Computed values

rhombohedral La2PtAl3 [No. 166] by DFT-PBEsol (remark: without LO-TO splitting) -> highest-frequency Γ mode without LO–TO splitting 319 cm^-1
trigonal GaAl5N3P3 [No. 156] by PET-OMat-S (machine-learned potential) (remark: without LO-TO splitting) -> highest-frequency Γ mode without LO–TO splitting 709 cm^-1
rock-salt BaTe, +3% biaxial strain in the (110) plane, other dimensions held by DFT-PBEsol (remark: without LO-TO splitting) -> highest-frequency Γ mode without LO–TO splitting 88 cm^-1
orthorhombic Mg3Te2Se [No. 71] by SevenNet-l3i5 (machine-learned potential) (remark: without LO-TO splitting) -> highest-frequency Γ mode without LO–TO splitting 201 cm^-1
rhombohedral CdGaSbTe [No. 160] by DFT-PBEsol (remark: without LO-TO splitting) -> highest-frequency Γ mode without LO–TO splitting 207 cm^-1
tetragonal AuAlS2 [No. 140] by SG4 (remark: without LO-TO splitting) -> highest-frequency Γ mode without LO–TO splitting 486 cm^-1
tetragonal ZnZrNi2 [No. 123] by hybrid DFT (HSE06) (remark: without LO-TO splitting) -> highest-frequency Γ mode without LO–TO splitting 223 cm^-1
hexagonal Sr2NiCuSb2 [No. 187] by DFT (r2SCAN) (remark: without LO-TO splitting) -> highest-frequency Γ mode without LO–TO splitting 208 cm^-1
cubic LiTcF6 [No. 225] by SevenNet-0 (machine-learned potential) (remark: without LO-TO splitting) -> highest-frequency Γ mode without LO–TO splitting 642 cm^-1
InGa3P2Sb2 [R3m] by DFT (LDA) (remark: without LO-TO splitting) -> highest-frequency Γ mode without LO–TO splitting 361 cm^-1
rhombohedral RbK4AuAs2 [No. 166] by DFT (r2SCAN) (remark: without LO-TO splitting) -> highest-frequency Γ mode without LO–TO splitting 192 cm^-1
tetragonal RuSe2 [No. 136] by MACE-MPA-0 (machine-learned potential) (remark: without LO-TO splitting) -> highest-frequency Γ mode without LO–TO splitting 251 cm^-1